With PW91, we obtain for the (100) surface of HfO2 (P42/nmc) (7.2 Å film) an electron affinity of 2.07 eV. Experiment gives HfO2 (phase not stated) an electron affinity of 2.7 eV. Calculations on the (110) surface plane of zircon-type YAsO4 (I4_1/amd) (7.5-Å-thick slab) with r²SCAN yield an ionization energy of 7.89 eV. With rev-vdW-DF2, we obtain for Sb(Te) (site 2 of 3) in ordered WS1.25Te0.75 (P3m1) (11.1% Sb substitution) a lattice constant a of 3.279 Å, a lattice constant c of 26.28 Å, a mean distance from the doped site to its 3 nearest neighbours of 2.800 Å and a change in volume per atom of -0.508 %. With PBE+D3(BJ), we obtain for a sheet of ReSSe (R3m) (5 layers) (remark: doubtful) a work function of 4.18 eV. With rev-vdW-DF2, we obtain for a 2D slab of ordered MoTe1.5S0.5 (Cm) (2 layers thick) (remark: doubtful) an ionization energy of 4.55 eV. With GGA-PBEsol, we obtain for the (11-20) surface of InGaNSb (P3m1) (7.7 Å film) a surface energy of 0.22 J/m2. With BLYP, we obtain for a 2D slab of InBr an electron affinity of 2.46 eV. With GGA-PBE, we obtain for MnNiZn2Te4 (Pmm2) (under +2% of biaxial strain in the (001) plane ({001} on the underlying tetragonal axes)) (remark: doubtful) a lattice constant a of 4.404 Å, a lattice constant b of 8.758 Å and a lattice constant c of 5.951 Å. With GGA-PBE, we obtain for the (010) surface plane of ordered Sn0.5Ge0.5O2 (Cmmm) (10.0-Å-thick slab) a mean distance to the nearest neighbour of 1.956 Å, a distance between the film's outermost nuclei of 9.119 Å and a shortest distance between two atoms of 1.869 Å. Calculations on a neutral Se-on-S antisite (site 1 of 5) in Sn3S5Se (P3m1) (36-atom cell, from the pure elements) with LDA (remark: doubtful: it includes the strain energy of another functional's geometry) yield a formation energy of 0.32 eV. Calculations on PdAu (R-3m) ((0001) biaxial strain ε = +0.75% (a {111} plane of the underlying cubic structure)) with GGA-PBEsol (remark: doubtful: the average over energy may be far from the value at the Fermi level itself, and can even change the other way) yield a density of states within about 0.4 eV of the Fermi level of 0.665 states/eV per atom. With r2SCAN+D3(BJ), we obtain for neutral Vac(S) (site 3 of 4) in NbW2MoS8 (P-6m2) (36-atom simulation cell, with respect to the elemental phases) a formation energy of 3.67 eV. Calculations on Mo(Nb) (site 1 of 5) in TaNb5N6 (Cm) (substituted fraction x = 1/15) with GGA-PBEsol yield a density of states within about 0.4 eV of the Fermi level of 0.194 states/eV per atom. Calculations on Al2SeS (P63mc) with r2SCAN+rVV10 yield a mean electron effective mass of 0.50 m_e. With r2SCAN+rVV10, we obtain for Fe2Co2PdPtMnNi (R3m) a calculated band gap of 0.00 eV. Calculations on the (110) surface plane of NbCo2Al (P4/mmm) (5.9-Å-thick slab) with GGA-PBE yield a surface energy of 2.23 J/m2.